With r²SCAN, we obtain for Mg3Be3Se4Te2 in P3m1 (on the lattice of Cd3Be3Se4Te2) a softest optical mode frequency at q = 0 (negative if unstable) of 30.99 1/cm.

Calculations on ZrCu2Zn in Fm-3m with PBEsol+SOC yield a softest optical mode frequency at q = 0 (negative if unstable) of 139.4 1/cm.

Calculations on VCo in P21/m with HSE yield a softest optical mode frequency at q = 0 (negative if unstable) of 147.3 1/cm.

Calculations on Ga5P3As2 in Cm (pressure: 1 GPa) with GGA-PBEsol yield a softest optical mode frequency at q = 0 (negative if unstable) of 69.47 1/cm.